Calculations on O-site vacancy in 5:1 In:Mg amorphous oxide (cation atomic ratio) with HISS (remark: a learned potential made the glass; leaves out levels buried in the valence band; some of its traps are shallow in r2SCAN, and may ionise in a larger cell) yield a standard deviation among sites of the filled Kohn-Sham defect level, charge state 0 of 0.45 eV.
Calculations on V_O defect in amorphous SnO₂ with r2SCAN (remark: a learned potential made the glass; probably too shallow; leaves out levels buried in the valence band; some of its traps are shallow in r2SCAN, and may ionise in a larger cell) yield a standard deviation among sites of the filled Kohn-Sham defect level, charge state 0 of 0.29 eV.